Calculated properties

Within HSE, the (110) Co₃Zn surface (P4/mmm, tetragonal) (film thickness 5.3 Å) (remark: doubtful: the cells may be in different spin or electronic states, so their differences needn't come from the stated change) is found to have a density of states within about 0.2 eV of the Fermi energy of 0.252 states/eV per atom, a DOS spin polarization near E_F of -8.12 % and a maximum site-projected spin moment of 2.054 μ_B. A scandium-for-hafnium substitution (site 1 of 2) in Hf₃ZrC₄ (P4/mmm, tetragonal) (substituted fraction x = 1/12) was studied in r²SCAN+rVV10+SOC, where its density of states within about 0.4 eV of the Fermi energy equals 0.149 states/eV per atom. Within SCAN, a neutral vacancy on the magnesium sublattice (7-fold site) in Mg₈Pd₂Sn₃ (Cmmm, orthorhombic) (simulation box of 26 atoms) is found to have a density of states within about 0.4 eV of the Fermi energy of 0.334 states/eV per atom. Within MS-PBEl, a neutral vacancy on the titanium sublattice (15-fold site) in Ti₃AlC (Cmcm, orthorhombic) (simulation box of 30 atoms) is found to have a density of states within about 0.4 eV of the Fermi energy of 0.703 states/eV per atom.